r²SCAN + T-matrix and Boltzmann transport gives interstitial copper in zinc-blende GeSi (ordered model, q = +1, n_def = 1×10²⁰ cm⁻³, without phonon-carrier scattering) (remark: this method missed its lab check on dopants that give free carriers; the real, disordered material conducts heat much less well; rough, as an atom is too loosely held to be harmonic) a lattice thermal conductivity κ_L at 200 K of 66.3 W/m·K, a lattice thermal conductivity κ_L at 400 K of 39.5 W/m·K and a lattice thermal conductivity κ_L at 600 K of 29.6 W/m·K.
harmonic transition-state theory on r²SCAN+rVV10//rev-vdW-DF2 gives the reaction W((CH3)3CN)(N(CH3)2)* → W((CH3)3CN)* + N(CH3)2* on W(110) (remark: the same calculation in rev-vdW-DF2 missed its lab check on barriers; a bond is so stretched that an adsorbate may be little more than its pieces; a ligand is bound by another atom than usual) a lg(k_rev/s⁻¹) at 300 °C, site-normalised, unit coverages of 2.8.